First-principles data

WC gives argyrodite Li6PO5Cl a theoretical Eg of 5.49 eV. vdW-DF-cx gives Ba2Au3Al4As (P-4m2) a theoretical Eg of 0.00 eV. HSE06 gives Sc2InGaO6 (R3) a theoretical Eg of 4.88 eV. HSE06 predicts that Cd3MgS2Se2 (Cmmm, No. 65) (+0.5% [010] uniaxial strain) has a theoretical Eg of 0.54 eV.